- Hg₈Ni [I4/mmm], in the NiAu₈ lattice: DFT-PBEsol average nearest-neighbor distance 2.779 Å, average Hg-site bond length (12 nearest neighbors) 2.853 Å
- Bi₄In₄KRb₃H₄ [R3m], in the Rb₃KIn₄Sb₄H₄ lattice: DFT-HSE06 average nearest-neighbor distance 2.346 Å, average Bi-site bond length (3 nearest neighbors) 2.882 Å